Simulation summary

* Pt8In [I4/mmm]: r2SCAN meta-GGA lattice constant a 8.424 Å, lattice constant c 3.975 Å, density 19.73 g/cm³, mean distance to the nearest neighbour 2.802 Å, mean distance from Pt to its 12 nearest neighbours 2.808 Å
* orthorhombic Hf5Ru6Sn [#71]: r2SCAN meta-GGA lattice constant a 4.555 Å, lattice constant b 6.452 Å, lattice constant c 13.69 Å, density 13.35 g/cm³, mean distance to the nearest neighbour 2.775 Å, shortest distance between two atoms 2.771 Å